First-principles data

crystal & theory & remark & result \\
\hline
Pnma IrGe(101) on I4/mmm TaNi2(001) & r²SCAN+rVV10 & - & work of separation 4.02 J/m²; shortest distance across 2.25 Å; contact potential -0.140 eV \\
NiAl(110) on ZrO2(110) (polar orthorhombic hafnia structure) & r²SCAN+rVV10 & this method failed a lab check: a work of adhesion's change between two substrates & work of separation 1.68 J/m²; work of adhesion (at most twice the metal's surface energy) 1.68 J/m²; contact angle 99.1 degrees \\
La2O3(110) [Ia-3] with a NiB(111) [Cmcm] overlayer & r²SCAN+rVV10 & this method failed a lab check: work of separation & work of separation 1.70 J/m² \\
Bi2Se3O10(100) [C2/c] with a Mo(110) [Im-3m] overlayer & r²SCAN+rVV10 & this method failed a lab check: work of separation & work of separation 3.86 J/m² \\